Computed values

When an extra H atom in amorphous Ru50Ta50 (in one cell, at the highest saddle of the easiest endless path, with nearby atoms Ta 1.79, Ta 1.81, Ta 1.82 Å away, without zero-point energy) is calculated with r²SCAN (remark: this method missed its lab check on diffusion barriers; for H in metallic glasses such barriers are mostly above the measured ones; a learned potential made the glass), the activation energy for permeation per atom relative to H$_{2}$ gas is 0.20 eV and the diffusion barrier is 0.43 eV.
We ran r²SCAN on an additional F atom in a-WN (in one cell, at the highest saddle of the easiest endless path, with nearby atoms W 1.94, N 2.13, W 2.35 Å away, without zero-point energy) (remark: not checked against measurements; for H in metallic glasses such barriers are mostly above the measured ones; a learned potential made the glass) and found that its activation energy for permeation per atom relative to F$_{2}$ gas is -0.22 eV and its diffusion barrier is 2.63 eV.